DFT results

## appearance of Br⁺ from gaseous TaBr₅ under electron impact (co-products: TaBr₄ + 2 e⁻)
CCSD(T)//ωB97X-D3(BJ) results
remark: not checked against measurements
thermochemical threshold at 0 K: 14.46 eV

## the gas-phase dissociative ionization e⁻ + Cu(CNMe) → Cu⁺ + CNMe + 2 e⁻, CNMe: methyl isocyanide
PBE0-D3(BJ)//ωB97X-D3(BJ) results
remark: not checked against measurements
thermochemical threshold at 0 K: 8.74 eV

## gas-phase dissociative electron attachment e⁻ + BH2(SMe) → BH2 + SMe⁻
r2SCAN-D4//ωB97X-D3(BJ) results
remark: not checked against measurements
thermochemical threshold at 0 K: 2.93 eV

## gas-phase dissociative ionization e⁻ + SeCl(NEtMe) → Se(NEtMe) + Cl⁺ + 2 e⁻
CCSD(T)//ωB97X-D3(BJ) results
remark: not checked against measurements
thermochemical threshold at 0 K: 15.45 eV